First-principles data

- MnGaGe in P4/nmm, Re substituting for Ge, 1 in 8: PBEsol+DMFT maximum dynamically screened moment of a d shell in the paramagnetic state 2.759 μB, largest equal-time local magnetic moment of any d shell 3.135 μB
- Cr4W(110) surface in I4/m, 9.2-Å-thick slab: LDA work function 4.13 eV
- In2F3 in P-1, Cl on the F site (site 3 of 3), 1-in-18 replacement: HSE (remark: doubtful: it relaxed to a cell whose proportions differ from the given one's by over 8%) calculated max. energy gap near EF 1.761 eV, calculated E_LUMO − E_HOMO 1.761 eV
- Nb4Co3PtGe4 in Pm: r²SCAN ρ_calc 9.915 g/cm3, average distance from each atom to its closest neighbor 2.455 Å, unit-cell parameter a 6.370 Å, b 3.755 Å, unit cell dimension c 7.239 Å, cell angle beta (conventional cell) 90.73 °
- Ta4FeP in P4/mcc, W substituting for Ta, 1 in 16: PBEsol+DMFT maximum dynamically screened moment of a d shell in the paramagnetic state 0.183 μB, largest equal-time local magnetic moment of any d shell 1.732 μB
- CrCsSe2(11-20) surface in R-3m, 9.6-Å-thick slab: r2SCAN+rVV10 maximum atom-resolved spin moment 3.202 μB
- Ga5Sc4Ca(110) surface in P4/mmm, 4.8-Å-thick slab: r²SCAN average distance from each atom to its closest neighbor 2.883 Å, separation of the film's two opposite outermost atomic planes 2.960 Å, shortest interatomic distance d_min 2.810 Å
- purple plague (AuAl2) in Fm-3m, Mo substituting for Au, 12.5% Mo: GGA-PBEsol density of states N(E) averaged over approximately EF ± 0.4 eV 0.352 states/eV per atom
- B2 PdCa, neutral interstitial H, in the calcium-rich limit, using a cell of 32 atoms: PET-OMat-S (machine-learned potential) formation energy E_f -0.48 eV
- Ag4BaAs2(001) surface in P42/mnm, 4.3-Å-thick slab: HISS (remark: doubtful: it includes the strain energy of another functional's geometry) specific surface energy 0.51 J/m²
- ScCoP in P31m, neutral P vacancy (next to 6 Co and 3 Sc), 27-atom cell, from the pure elements: rMS-RPBEl (remark: doubtful: it includes the strain energy of another functional's geometry) formation energy E_f 2.42 eV
- SnTiZr in I4/mmm: GGA-PBEsol density of states N(E) averaged over approximately EF ± 0.2 eV 1.029 states/eV per atom, spin polarisation of the electronic states near the Fermi level -7.85 %, maximum atom-resolved spin moment 0.216 μB
- Sc4Ru3Si in P4/mmm, (110) surface, 6.9 Å film: HSE density of states N(E) averaged over approximately EF ± 0.2 eV 0.549 states/eV per atom
- NaBeSb in P63/mmc, Si substituting for Sb, 1 in 8: r²SCAN unit-cell parameter a 4.120 Å, unit cell dimension c 9.233 Å, average of the 3 shortest interatomic distances from the doping site 2.239 Å, relative variation of the volume per atom -2.307 %
- Al6Cu3Mn in P3m1: MACE-MPA-0 (machine-learned potential) ΔEf -0.19 eV/atom
- ZnSc6GeN8 in P-42m: SOGGA calculated max. energy gap near EF 1.804 eV, calculated E_LUMO − E_HOMO 1.804 eV
- CdHg4S2Se3 in I-4m2: LDA (remark: doubtful: it includes the strain energy of another functional's geometry) ΔEf -0.28 eV/atom
- Au2IrMg3(110) surface in P4/mmm, 11.0-Å-thick slab: PET-OMat-S (machine-learned potential) specific surface energy 1.12 J/m²
- Zn2Cd2Se3Te(11-20) surface in R3m, 6.3-Å-thick slab: GGA-PBEsol specific surface energy 0.35 J/m²
- Os3YB2 in P6/mmm, neutral Os-on-Y antisite defect, 36-atom cell, chemical potentials of the pure elements: r2SCAN+SOC (remark: doubtful: it includes the strain energy of another functional's geometry) formation energy E_f 3.57 eV
- Sn5NiY3 in P-62m: r²SCAN volume per atom 24.4 A^3/atom
- Ga4CuPt in P4/mmm: GGA-PBEsol lowest q = 0 optical phonon frequency ν_opt (minus sign if imaginary) 81.13 cm^-1
- Ni3Co2Si10 in I4/mmm, Al on the Si site (site 3 of 3), 2.5% Al substitution: r²SCAN unit-cell parameter a 3.781 Å, unit cell dimension c 26.68 Å, average of the 4 shortest interatomic distances from the doping site 2.363 Å, relative variation of the volume per atom 0.282 %
- AlAuTa2 in P4mm: r²SCAN ΔEf -0.18 eV/atom